Compound & System & Theory & Remark & Result \\
\hline
dried amorphous SiO2, with strained, exposed Si and 1.4 free OH per nm² & reaction O-H* + WF6 → O-WF5* + HF (first ligand exchange), slab area 1.45 nm² per cell & r²SCAN+rVV10 & one patch of a glass that a learned potential made & zero-point energy correction to the transition-state energy relative to the separated reactants -0.03 eV; change in zero-point energy from isolated reactants to isolated products -0.07 eV \\
GeSe glass & reaction Ge-Se + HCl → Ge-Cl + H-Se of one molecule with one Ge-Se bond, for cleavage of one representative 2.4 Å bond between the attacked Ge, bound to 2 Se and 2 Ge, and the leaving Se, bridging 2 Ge at 96° & r²SCAN+rVV10 & a learned potential made the glass; other bonds change too; the highest of 2 saddles; rough, as the saddle's unstable mode wasn't resolved; the attacked bond doesn't fully break & zero-point energy correction to the transition-state energy relative to the free gas and the empty glass 0.03 eV \\